Calculated properties

Ga(OH)F2 (space group C2/c) / r²SCAN+rVV10 / shear modulus: 61 GPa / Young modulus: 147 GPa
Tl2CuSbSe3 (space group P213, No. 198) / r²SCAN+rVV10 / shear modulus: 12.7 GPa / Young modulus: 33.9 GPa
elpasolite K2NaScF6 (space group Fm-3m, No. 225) / DFT (r2SCAN) / shear modulus: 28 GPa / Young modulus: 70 GPa
LiPt2Ga4 (space group P4/mmm, No. 123) / DFT (r2SCAN) / shear modulus: 30.5 GPa / Young modulus: 84 GPa
hexagonal tripotassium bismuthide (space group P63/mmc, No. 194) / r²SCAN+rVV10 / shear modulus: 7 GPa / Young modulus: 18 GPa
ZrCuSi2 (space group P4/nmm, No. 129) / DFT (r2SCAN) / shear modulus: 93 GPa / Young modulus: 227 GPa
Ir10B (space group P3m1) / DFT (r2SCAN) / shear modulus: 200 GPa / Young modulus: 508 GPa
TiCoOsGa (space group F-43m, No. 216) / DFT (r2SCAN) / shear modulus: 121 GPa / Young modulus: 309 GPa